DFT results

BaPd2Au in R-3m, No. 166
functional: SCAN+rVV10
remark: doubtful: it includes the strain energy of another functional's geometry
E_form: -0.58 eV atom⁻¹

AgCu2Al in Pmmn, No. 59
functional: hybrid DFT (HSE06)
remark: doubtful: it includes the strain energy of another functional's geometry
E_form: -0.10 eV atom⁻¹

Sc3MoN4 in P2/c, No. 13
functional: PET-OMAD-S (machine-learned potential)
E_form: -1.73 eV atom⁻¹

MgSc5Zn4 in P4/mmm, No. 123
functional: vdW-DF-cx
remark: doubtful: it includes the strain energy of another functional's geometry
E_form: -0.32 eV atom⁻¹

AuSn2Sb in R-3m
functional: r2SCAN+SOC
remark: doubtful: it includes the strain energy of another functional's geometry
E_form: -0.03 eV atom⁻¹

Mg2C in P-3m1
functional: DFT (r2SCAN)
E_form: 0.54 eV atom⁻¹

BaRu2O6 in P-31m, No. 162
functional: hybrid DFT (HSE06)
E_form: -1.30 eV atom⁻¹

Ti3TeSe2 in C2/m, No. 12
functional: r2SCAN+D3(BJ)
E_form: -1.09 eV atom⁻¹

ScAgSnS3 in Cmcm, No. 63
functional: MACE-MPA-0 (machine-learned potential)
E_form: -0.93 eV atom⁻¹

Co6Ni7Cu in P3m1
functional: PET-OMat-S (machine-learned potential)
E_form: 0.01 eV atom⁻¹

TaPt8 in I4/mmm, No. 139
functional: TM
E_form: -0.41 eV atom⁻¹

Ca2Au2Al in C2/c, No. 15
functional: r2SCAN-L
remark: doubtful: it includes the strain energy of another functional's geometry
E_form: -0.68 eV atom⁻¹

Zr2BN in Cmcm, No. 63
functional: BEEF-vdW
remark: doubtful: it includes the strain energy of another functional's geometry
E_form: -1.23 eV atom⁻¹

Y2PdAuAl4 in Amm2
functional: r2SCAN-L
remark: doubtful: it includes the strain energy of another functional's geometry
E_form: -0.73 eV atom⁻¹

TiSnPtSe6 in P312, No. 149
functional: vdW-DF2
E_form: -0.52 eV atom⁻¹

Y5S6 in C2/m, No. 12
functional: MS1
remark: doubtful: it includes the strain energy of another functional's geometry
E_form: -2.22 eV atom⁻¹

TiMo8 in I4/mmm
functional: vdW-DF3-opt1
remark: doubtful: it includes the strain energy of another functional's geometry
E_form: -0.09 eV atom⁻¹

BaAgZn2 in R-3m, No. 166
functional: MACE-MPA-0 (machine-learned potential)
E_form: -0.21 eV atom⁻¹

Ti4InC2P in P-6m2
functional: PET-OMat-S (machine-learned potential)
E_form: -0.87 eV atom⁻¹

Ta3NbS8 in R-3m, No. 166
functional: DFT (r2SCAN)
remark: doubtful: it includes the strain energy of another functional's geometry
E_form: -1.20 eV atom⁻¹

ZrTi4Pt in Cmmm
functional: PET-OMat-S (machine-learned potential)
E_form: -0.35 eV atom⁻¹

YFePdSi2 in I-4m2
functional: TM
remark: doubtful: it includes the strain energy of another functional's geometry
E_form: -0.84 eV atom⁻¹

AlSiS3 in P-31m
functional: DFT (r2SCAN)
remark: doubtful: it includes the strain energy of another functional's geometry
E_form: -0.92 eV atom⁻¹

AgZn4 in Immm
functional: PET-MAD-S 1.6 (machine-learned potential)
E_form: -0.01 eV atom⁻¹